First-principles data

Compound; Space group; Case; Functional; Result
cubic Rh; Fm-3m; step running along the [001] direction on the (110) facet, obtained from the unreconstructed stepped (210) surface with single-layer steps and 4.0 Å terraces; DFT (PBEsol); "relaxation-induced lowering of the step energy E_step per repeat unit along the edge 1 meV; additional missing neighbours per period along the step compared with the terraces (within 3.20 Å) 1; period along the step edge 3.77 angstrom; height difference between adjacent terraces 1.33 angstrom"
Si2W; -; step running along the [1-11] direction on the (110) facet, C11b, no reconstruction, monolayer-high step from the (4 3 -1) vicinal surface, terrace width 13.7 Å, second lowest-energy edge termination in PBEsol at midway chemical potentials, lowest-coordinated atom Si with 5 neighbours, 1 more Si atom per period than bulk crystal and terraces; DFT (PBEsol); "relaxation-induced lowering of the step energy E_step per repeat unit along the edge 80 meV; additional missing neighbours per period along the step compared with the terraces (within 3.13 Å) 4; period along the step edge 4.52 angstrom; height difference between adjacent terraces 2.27 angstrom"